Ru(0001) (clean surface), reaction Hf(MeCp)2Me2 → C14H19Hf* + H* (by C-H scission; Hf(MeCp)2Me2 = dimethylbis(methylcyclopentadienyl)hafnium), supercell area of 1.57 nm² by RPBE//r2SCAN+rVV10 (remark: not checked against measurements) => ΔE_r for forming the adsorbed products from the non-interacting reactants, with the surface annealed 0.99 eV
hydroxylated monoclinic HfO2(-111) slab with a terminal OH density of 2.3 nm⁻² and a bridging OH density of 2.3 nm⁻², tricarbonyl(2,3-dimethylbutadiene)ruthenium adsorbed, supercell area of 1.31 nm² by r2SCAN+rVV10 => shortest distance from the molecule's O to the surface's Hf 2.48 angstrom, net Bader charge on the adsorbed molecule 0.01 e
bare TiN(100), H2 adsorbed on a full inhibitor layer of butylamine (bound by BuNH2 → C4H10N* + ½ H2; 5.6 per nm²), 1.78 nm² cell, gas at 10 Pa by transition-state theory on optB88-vdW//r2SCAN+rVV10 (remark: r2SCAN+rVV10 missed its lab check on layers' densities and losses) => log10(θ) at adsorption-desorption equilibrium for the intact molecule, 250 °C, reactions ignored -10.5
bare W(110), HfCl4 adsorbed on a full inhibitor layer of butylsilane (bound by SiH3(nBu) → SiC4H11* + ½ H2; 4.7 per nm²), less one molecule per cell,, 1.48 nm² cell by transition-state theory on optB88-vdW//r2SCAN+rVV10 (remark: not checked against measurements; the reference layer relaxed to a lower form; with estimated vibrations) => Arrhenius activation energy for molecular desorption (250 °C) 0.74 eV, 150 °C rate constant for desorption as the intact molecule, as log10(k/s⁻¹) 7.6, 250 °C rate constant for desorption as the intact molecule, as log10(k/s⁻¹) 9.3, 350 °C rate constant for desorption as the intact molecule, as log10(k/s⁻¹) 10.5